Calculated properties

Rh6 Ta1 W1 (P4/mmm) by DFT-r2SCAN → theoretical Eg 0.00 eV
WCrSe6 (P4/mmm) by DFT-PBE → theoretical Eg 0.00 eV
O1 Pb2 S1 (P-4m2) by DFT-HSE06 → theoretical Eg 0.87 eV
O8 Si1 Ti3 (C2/m), +2% equibiaxial strain in (001) by HSEsol → theoretical Eg 2.81 eV
ordered Sc0.6Ga0.4N (I4/mmm), (001) biaxial strain, ε∥ = +2.4%, ε⊥ = 0 by DFT-PBE → theoretical Eg 0.55 eV
Li2TaNbO6 (Amm2) by GW (G₀W₀@PBEsol) → theoretical Eg 5.68 eV
ordered Sc0.5Al0.5N (P3m1) by DFT-PBEsol → theoretical Eg 3.04 eV
TaNbV2O10 (Pm), +2% uniaxial strain along [010] by HSE03 → theoretical Eg 2.54 eV